Compound	Space group	Theory	Result
sodium lanthanum oxide	Pmmn	r2SCAN meta-GGA	ρ 5.01 g/cc; energy above the lowest-energy combination of other phases 27 meV/atom; cohesive energy 5.54 eV atom⁻¹
WTi7	P-1	r2SCAN meta-GGA	ρ 6.27 g/cc; energy above the lowest-energy combination of other phases 72 meV/atom; cohesive energy 5.04 eV atom⁻¹; DOS at E_F 1.09 per eV per atom